Computed values

monoclinic C12H6Te6 (No. 15) was studied in r2SCAN+D3(BJ)-ATM+SOC, where its calculated minimum vertical band gap equals 1.101 eV.
Ga2TeS (R3m) was studied in r²SCAN, where its calculated minimum vertical band gap equals 1.099 eV.
HfWO5 (C2/m) (-0.5% uniaxial strain along [001]) was studied in HSE06@PBE, where its calculated minimum vertical band gap equals 3.966 eV.
RbPbRhF6 (F-43m) was studied in GGA-PBEsol, where its calculated minimum vertical band gap equals 1.771 eV.
Within HSEsol, monoclinic RbKOsO2F4 (No. 8) (pressure: 8 GPa) is found to have a calculated minimum vertical band gap of 3.109 eV.
orthorhombic CsKS (No. 62) was studied in HSE, where its calculated minimum vertical band gap equals 3.459 eV.
C6H8FNTe2 (P41) was studied in HSEsol, where its calculated minimum vertical band gap equals 2.604 eV.
cubic ordered CsTa0.75Nb0.25O3 (No. 229) was studied in r2SCANh, where its calculated minimum vertical band gap equals 2.771 eV.